Simulation summary

| formula | space group | method | theoretical energy band gap [eV] |
|---|---|---|---|
| BaGe$_2$P$_2$ | R$\bar{3}$m | r2SCAN+rVV10 | 0.00 |